Calculated properties

Task: estimate the r²SCAN result for Sc5Ti5Sn6 in Amm2.
Answer: Fermi-level DOS including spin-orbit effects 0.50 per eV per atom